Calculated properties

a (1 1 0)-oriented HgZnSe2 surface in I-42d (6.3 Å film) was studied in HSE, where its ionization potential (IP) equals 6.06 eV.
Within HSE, the (010) surface of InAlS2 in Ima2 (4.5 Å film) is found to have an ionization potential (IP) of 5.81 eV.
a (1 0 0)-oriented Cs2GeF2Cl4 surface in I4/mmm (14.0 Å film) was studied in DFT-LDA, where its ionization potential (IP) equals 6.82 eV.
a (1 1 0)-oriented Al2O3 surface in C2/c (9.3 Å film) was studied in DFT-LDA, where its ionization potential (IP) equals 8.01 eV.
Within optB88-vdW, the (100) surface of arsenopyrite-type RhP2 in P21/c (15.8 Å film) is found to have an ionization potential (IP) of 5.43 eV.
a (11-20)-oriented LiNbO2 surface in R3m (8.7 Å film) was studied in r²SCAN, where its ionization potential (IP) equals 3.14 eV.
Within HSEsol, a sheet of WMoS2Se2 in C2/m (2 layers) is found to have an ionization potential (IP) of 6.28 eV.
Within HSE, a (1 0 0)-oriented CdZnSSe surface in Pmn21 (6.1 Å film) is found to have an ionization potential (IP) of 6.54 eV.
Within TM, the (100) surface of Cs3TaO4 in I-42m (15.3 Å film) is found to have an ionization potential (IP) of 4.47 eV.
A free-standing 2D crystal of ScBiTe3 in R3m (1 layer) was studied in SOGGA (remark: doubtful), where its ionization potential (IP) equals 5.77 eV.
A neutral hafnium-site vacancy (site 3 of 3) in a sheet of Hf3ZrS2Se6 (36-atom cell) was studied in GGA-PBEsol, where its ionization potential (IP) equals 5.84 eV.
Within HISS, the (010) surface of MgPb3S3Se in Cm (4.1 Å film) is found to have an ionization potential (IP) of 5.69 eV.
Within SCAN, a free-standing 2D crystal of Bi2Sb2STe5 in Cm (2 layers) is found to have an ionization potential (IP) of 5.06 eV.
A free-standing 2D crystal of Sn3Se3S in P21/m (2 layers) was studied in HSE, where its ionization potential (IP) equals 5.03 eV.
Within HISS+SOC, a (0 1 0)-oriented SrAgBiSe3 surface in P21/m (4.2 Å film) is found to have an ionization potential (IP) of 5.88 eV.
a (1 1 0)-oriented SnGe3 surface in Pmm2 (7.1 Å film, hydrogen-capped) was studied in HSE, where its ionization potential (IP) equals 5.30 eV.